{"compound": "Ir3Ti5", "space_group": "#123", "method": "vdW-DF-C09", "volume [Å³/atom]": 14.9}
{"compound": "AlAsC2Ta4", "space_group": "#187", "method": "DFT (LDA)", "volume [Å³/atom]": 13.9}
{"compound": "CaF8Pb3", "space_group": "#221", "method": "DFT (r2SCAN)", "volume [Å³/atom]": 16.3}
{"compound": "HfN3NbZr", "space_group": "#187", "method": "r²SCAN+SOC", "volume [Å³/atom]": 11.4}